First-principles data

1. PtRhGe$_2$ [Pmn2$_1$], (010) surface, 16.6 Å film: DFT-HSE06 DOS near E$_F$ (about ±0.2 eV) 0.318 states/eV per atom
2. MnV$_3$ [Fm$\bar{3}$m], (110) surface, 6.1 Å film: MVS DOS near E$_F$ (about ±0.2 eV) 1.239 states/eV per atom
3. TiZrN [C2/m], (001) surface, 14.8 Å film: DFT-r2SCAN DOS near E$_F$ (about ±0.2 eV) 0.817 states/eV per atom
4. ordered Ag$_2$Te$_{0.5}$Se$_{2.5}$ [I4/m], (110) surface, 12.3 Å film: DFT-HSE06 DOS near E$_F$ (about ±0.2 eV) 0.419 states/eV per atom
5. FeNaP [P4/nmm], (101) surface, 9.8 Å film: DFT-r2SCAN (remark: doubtful: the cells may be in different spin or electronic states, so their differences needn't come from the stated change) DOS near E$_F$ (about ±0.2 eV) 0.373 states/eV per atom, spin polarisation in the vicinity of the Fermi level -25.69 %
6. Ca$_5$Sr$_4$Ba$_4$ [I4/m], (101) surface, 5.5 Å film: DFT-r2SCAN DOS near E$_F$ (about ±0.2 eV) 1.522 states/eV per atom
7. Mo$_2$VTiN$_4$ [P$\bar{6}$m2], (11$\bar{2}$0) surface, 4.2 Å film: DFT-PBEsol DOS near E$_F$ (about ±0.2 eV) 0.763 states/eV per atom
8. Mg2Rh2Al [P4/mbm], (100) surface, 9.4 Å film: rMS-RPBEl DOS near E$_F$ (about ±0.2 eV) 0.437 states/eV per atom
9. Fe2Pd3Ni, (100) film, about 12 Å thick ({112} on the underlying tetragonal axes), with Co for the outermost Fe: DFT-HSE06 DOS near E$_F$ (about ±0.2 eV) 0.277 states/eV per atom, spin polarisation in the vicinity of the Fermi level -42.91 %, maximum atom-resolved spin moment 3.577 μ_B
10. Al$_6$Ta, (101) surface slab, about 8 Å thick ({771} on the underlying cubic axes), with Ga for the outermost Al: DFT-r2SCAN DOS near E$_F$ (about ±0.2 eV) 0.504 states/eV per atom
11. V$_4$N$_3$ [I4/mmm]: vdW-DF3-opt1 DOS near E$_F$ (about ±0.2 eV) 0.619 states/eV per atom
12. Sn$_4$NiLa$_2$ [Amm2], (010) surface, 6.8 Å film: DFT-r2SCAN DOS near E$_F$ (about ±0.2 eV) 0.771 states/eV per atom
13. 2H-tantalum disulphide, nanosheet, 1 layer: r2SCAN+D3(BJ) (remark: doubtful: the average over energy may be far from the value at the Fermi level itself, and can even change the other way) DOS near E$_F$ (about ±0.2 eV) 0.759 states/eV per atom
14. ZnAu$_2$Sc [Fm$\bar{3}$m], (110) surface, 9.2 Å film: optPBE-vdW (remark: doubtful) DOS near E$_F$ (about ±0.2 eV) 0.594 states/eV per atom
15. Ir$_2$BaB$_2$ [I4/mmm]: HSEsol DOS near E$_F$ (about ±0.2 eV) 0.164 states/eV per atom
16. TaTiGe [I4/mmm], (001) surface, 14.1 Å film: DFT-r2SCAN DOS near E$_F$ (about ±0.2 eV) 0.602 states/eV per atom
17. Au5Cu [P4/mmm], (110) surface, 6.1 Å film: HISS (remark: doubtful) DOS near E$_F$ (about ±0.2 eV) 0.264 states/eV per atom
18. WNbTa$_4$ [P4/mmm], (110) surface, 6.9 Å film: DFT-r2SCAN DOS near E$_F$ (about ±0.2 eV) 1.034 states/eV per atom
19. Ni$_2$Pt, (001) surface slab, about 11 Å thick, with Cu for the outermost Ni: DFT-PBEsol DOS near E$_F$ (about ±0.2 eV) 1.465 states/eV per atom, spin polarisation in the vicinity of the Fermi level -58.93 %, maximum atom-resolved spin moment 0.749 μ_B
20. HfCrAl4 [Pmma], (001) surface, 19.7 Å film: DFT-PBEsol DOS near E$_F$ (about ±0.2 eV) 0.607 states/eV per atom, spin polarisation in the vicinity of the Fermi level -5.88 %, maximum atom-resolved spin moment 2.087 μ_B
21. Tc2P3 [C2/m], (100) surface, 5.1 Å film: r2SCAN+SOC DOS near E$_F$ (about ±0.2 eV) 0.533 states/eV per atom
22. AgFrF$_5$ [C2/m]: HISS DOS near E$_F$ (about ±0.2 eV) 0.059 states/eV per atom
23. Ag$_5$Pt$_7$ [C2/m], (001) surface, 20.6 Å film: DFT (LDA) DOS near E$_F$ (about ±0.2 eV) 0.670 states/eV per atom
24. Al$_3$NiSc$_3$Si$_2$, (10$\bar{1}$0) surface slab, about 11 Å thick (on the ordered crystal's own axes): DFT-HSE06 DOS near E$_F$ (about ±0.2 eV) 0.215 states/eV per atom
25. Ni$_2$Ti$_3$Zr$_2$ [C2/m], (010) surface, 9.7 Å film: DFT-HSE06 DOS near E$_F$ (about ±0.2 eV) 0.654 states/eV per atom
26. InAg$_2$Sr$_2$ [C2/c], (010) surface, 12.2 Å film: DFT (LDA) DOS near E$_F$ (about ±0.2 eV) 0.680 states/eV per atom
27. MgZr2 [C2/m], (10-11) surface, 5.5 Å film: DFT-r2SCAN DOS near E$_F$ (about ±0.2 eV) 0.864 states/eV per atom
28. MnB [Cmcm], (001) surface, 13.2 Å film: HSEsol DOS near E$_F$ (about ±0.2 eV) 0.223 states/eV per atom, spin polarisation in the vicinity of the Fermi level -7.24 %, maximum atom-resolved spin moment 3.462 μ_B
29. CaAuIn [Pnma], (100) surface, 10.9 Å film: HSE12 DOS near E$_F$ (about ±0.2 eV) 0.418 states/eV per atom
30. Co$_4$RuSi$_5$ [P4/mmm]: DFT-HSE06 DOS near E$_F$ (about ±0.2 eV) 0.291 states/eV per atom
31. Mn$_2$NbZr [P4/mmm], (110) surface, 8.7 Å film: optPBE-vdW DOS near E$_F$ (about ±0.2 eV) 1.026 states/eV per atom, spin polarisation in the vicinity of the Fermi level -40.26 %, maximum atom-resolved spin moment 1.797 μ_B
32. RhLaSi [P2$_1$3], (001) surface, 12.7 Å film: DFT-HSE06 DOS near E$_F$ (about ±0.2 eV) 0.450 states/eV per atom